DFT results

Calculations on a shorted FeCAP made of (001)-oriented Pca21 Hf0.5Zr0.5O2 and (0001)-oriented, titanium-terminated TiB2 electrodes (idealized single-domain stack with sharp interfaces, ordered alloy film of 8 cation planes, its in-plane lattice imposed on TiB2 (AlB2 prototype), polarization taken as the change from cubic fluorite) with r2SCAN+rVV10 (remark: this method missed its lab check; a band edge is near the Fermi level in r2SCAN+rVV10, so carriers may spill into the film; includes any change in the interface's bonding) yield an effective interfacial screening length of 0.067 Å.